First-principles data

Rb3WO3F3 (R3) by HSE06+BSE → E_B of the lowest-lying direct exciton 3.279 eV, first bright exciton energy E_X 4.294 eV, refractive index at 589 nm including excitonic effects 1.679